First-principles data

FrRb$_{3}$Se$_{2}$ (P$\bar{4}$m2, no. 115), neutral francium monovacancy, 24-atom cell, from the pure elements / DFT (LDA) (remark: doubtful: it includes the strain energy of another functional's geometry) / formation enthalpy: 2.68 eV
AlIn$_{4}$N$_{6}$Sc (C2, no. 5), neutral indium monovacancy (site 3 of 4), 36-atom cell / r2SCAN0 / calculated width of the largest electronic gap close to E$_{F}$: 1.903 eV / calculated highest occupied to lowest unoccupied eigenvalue gap: 1.903 eV / total magnetization of the cell: 3 μ_B / largest on-site spin moment: 0.714 μ_B
Ga$_{2}$Mg$_{6}$N (Fm$\bar{3}$m, no. 225) / DFT-PBEsol / DOS near E$_{F}$ (about ±0.2 eV): 0.438 states/eV per atom
AuCa$_{3}$Pd$_{2}$ (P4/mmm, no. 123) / DFT-HSE06 (remark: doubtful) / DOS near E$_{F}$ (about ±0.2 eV): 0.338 states/eV per atom